DFT results

RuRh2Al3 [P4/mmm]
functional: optPBE-vdW
average volume per atom: 13.6 Å^3/atom

Mn2FePtNi8 [Cm], +0.8% (100) biaxial strain
functional: PBEsol
average volume per atom: 11.3 Å^3/atom

Pt3SiGe4 [Pm]
functional: r2SCAN+rVV10
average volume per atom: 17.6 Å^3/atom

Au3BiSe4 [I-42m]
functional: LDA
average volume per atom: 26.5 Å^3/atom